{"compound": "gaseous InBr2", "system": "name: indium dibromide", "method": "ωB97X-D3(BJ)", "E_ZPE [eV]": 0.035}
{"compound": "gaseous LaF", "system": "name: lanthanum monofluoride", "method": "ωB97X-D3(BJ)", "E_ZPE [eV]": 0.034, "harmonic vibrational wavenumber [cm-1]": 556}
{"compound": "gaseous PdO(OH)", "system": "name: hydroxooxopalladium", "method": "ωB97X-D3(BJ)", "E_ZPE [eV]": 0.384}
{"compound": "gaseous SiHMe2Cl⁻", "system": "doublet, anion of: chlorodimethylsilane", "method": "ωB97X-D3(BJ)", "remark": "the ion is at best metastable", "E_ZPE [eV]": 2.200}
{"compound": "gaseous AlFCl2⁻", "system": "doublet, anion of: dichlorofluoroaluminium", "method": "ωB97X-D3(BJ)", "E_ZPE [eV]": 0.131}
{"compound": "gaseous ZrI3", "system": "name: zirconium triiodide", "method": "ωB97X-D3(BJ)", "E_ZPE [eV]": 0.054}
{"compound": "gaseous Ru(allyl)2(CO)2", "system": "name: bis(allyl)dicarbonylruthenium", "method": "ωB97X-D3(BJ)", "E_ZPE [eV]": 4.413}
{"compound": "gaseous GaMe2(NH2)⁻", "system": "doublet, anion of: amidodimethylgallium", "method": "ωB97X-D3(BJ)", "remark": "the ion is at best metastable", "E_ZPE [eV]": 2.584}
{"compound": "gaseous ZnMe(OtBu)⁺", "system": "doublet, cation of: (tert-butoxo)(methyl)zinc", "method": "ωB97X-D3(BJ)", "E_ZPE [eV]": 4.357}
{"compound": "gaseous SiCl2(SH)⁻", "system": "singlet, anion of: dichloro(sulfanyl)silicon", "method": "ωB97X-D3(BJ)", "E_ZPE [eV]": 0.334, "harmonic wavenumber of the lowest-frequency vibration [cm-1]": 132, "highest harmonic frequency [cm-1]": 2737}
{"compound": "gaseous VS", "system": "name: vanadium monosulfide", "method": "ωB97X-D3(BJ)", "E_ZPE [eV]": 0.036, "harmonic vibrational wavenumber [cm-1]": 578}
{"compound": "gaseous Ga(CF3)3", "system": "name: tris(trifluoromethyl)gallium", "method": "ωB97X-D3(BJ)", "E_ZPE [eV]": 1.122}